Computed values

Calculations on Ba5Pd2In intermetallic (I4/mcm, tetragonal) with r²SCAN yield a maximum ρλ over the transport axes of 71.1 ×10⁻¹⁶ Ω m² and a current spin polarisation P of 3 %.
With HSE06, we obtain for C6H10GdN3O11P2 (C2/c) a calculated band gap E_g of 4.9 eV.
With r2SCAN+rVV10, we obtain for Cs2GeS4 (C2/m, monoclinic) an electron effective mass m_e* along the b direction of 0.52 m_e, an effective mass of electrons at an angle of 14° to the normal of the ab plane of 1.7 m_e and a m_e* at 14° from a of 3.2 m_e.
With r2SCAN+U, we obtain for Mn2FeGaO6 (manganese iron gallium oxide) (P1, triclinic) an E above hull of 43 meV/atom and a mass density of 5.43 g/cm^3.